compound  symmetry  case  theory  remark  result
silicon-germanium bond oxidation by an aqueous etchant of H2O2 plus HCl in the Si(GeH3)3-GeH3 cluster used to model SiGe  -  extra explicit H2O: 3, etchant: 1 M and preassociated, oxidation: single-step  LC-ωPBE-D3(BJ)/SMD//B3LYP-D4  this method missed its lab check; the change with temperature is unreliable; ωB97M-V's barriers for Ge and SiGe are far above those from measured etch rates  log10 of the Eyring rate per bond in s⁻¹ (80 °C, 1 mol/L of preassociated etchant) -15.1
In/Cu(100), single adatom at a close-packed step  -  -  DFT-PBEsol  the same calculation in r2SCAN+rVV10 missed its lab check on barriers  hopping barrier on the upper terrace 0.271 eV; hopping barrier along the step's foot 0.179 eV; barrier for descending the step by a hop, from its upper edge 0.445 eV; Ehrlich-Schwoebel barrier by a hop (descent saddle less terrace saddle) 0.223 eV; barrier for descending the step by exchange, from its upper edge 0.580 eV; Ehrlich-Schwoebel barrier by exchange (descent saddle less terrace saddle) 0.357 eV
Co substituting for Al at the Σ11 (113)[1-10] symmetric tilt grain boundary in L12 Al3Sc  -  0.9 solute atoms per nm²  DFT-r2SCAN  the solute's site lies off the boundary plane  shortest Co-Al distance 2.59 Å; shortest Co-Sc distance 2.85 Å; Bader charge of the Co solute -1.06 e; expansion normal to the boundary, relative to the clean one -0.04 Å
the gas-phase insertion Pt(CH3)2(CO)2 + SiCl2 → Pt(SiCl2CH3)(CH3)(CO)2  -  -  ωB97X-D3(BJ)  -  Pt-C distance (reacting bond in the first reactant) 2.09 Å; Pt-C Mayer bond order (reacting bond in the first reactant) 0.88; Hirshfeld charge on the Pt in the first reactant 0.27 e
rutile GeO2  P42/mnm  Os on Ge's site, charge +1, spin 3/2, about D2h symmetry, nucleus: O with 2 Ge at 1.89 Å and 1 Os at 1.94 Å, 1.94 Å from the atom with the most spin, mean of 2 alike  DD-PBE0 on HSE06 geometries  the ground state is unsure  isotropic ¹⁷O hyperfine coupling a -0.56 MHz; axial ¹⁷O hyperfine coupling b (A∥ = a + 2b) -3.89 MHz; quadrupole coupling eQVzz/h of ¹⁷O 7.17 MHz; net spin on the atom (in its Voronoi cell) 0.102 electrons
Ge-Si hydrolysis step in acidic wet etching of SiGe (modeled by the GeH(OH)2-SiH3 cluster) with aqueous H3O⁺  -  dissociative route in 1 M etchant with 3 extra explicit solvent waters  ωB97M-V/SMD//B3LYP-D4  this method missed its lab check; probably too high, as the hydronium must stay beside the bond  Gibbs energy of the reactant complex relative to the separated reactants (25 °C) 27.1 kJ/mol; Gibbs energy of the first transition state relative to the separated reactants (Ge-Si breaks and H transfer, 25 °C) 211.1 kJ/mol; Gibbs energy of the intermediate relative to the separated reactants (with the bond broken and nothing in its place, 25 °C) 141.3 kJ/mol; Gibbs energy of the product complex relative to the separated reactants (25 °C) 3.0 kJ/mol
a-InZnO (In:Zn = 1:5)  -  Zn atom (bonded to 4 O at 1.93 to 2.07 Å), non-defective cell, melt-quench realization 6  HSE06 on r2SCAN geometries  such values missed their lab check; a learned potential made the glass; the sign means little, as η is near 1  quadrupole coupling C_Q of ⁶⁷Zn -21.8 MHz
clean Si(001)-2×1  -  band of the bend of SiH bonded to Ge and two Si (2 modes per cell) at the reacting site after the step Si2H6(g) → Si2H5* + H* (at the two atoms of one dimer (bare Si and bare Ge)), 2.4 nm² cell  DFT-PBEsol  not checked against measurements; the product may have lower forms  infrared intensity (per cell, field normal to the surface) 0.2 km/mol